## rock salt magnesia, K dopant on a Mg site, charge state -1
r²SCAN results
distance from K to O (the 6 nearest O): 2.32 Å
stretching force constant between K and O (the 6 nearest O): 6.0 eV/Å²